Zn$_3$InAlS$_6$ (space group R3)
functional: r²SCAN
static dielectric constant κ: 9

ordered Sc$_{0.875}$Ga$_{0.125}$N (space group P4/mmm)
functional: GGA-PBEsol
remark: without LO-TO splitting
ω$_{max}$(Γ): 688 cm⁻¹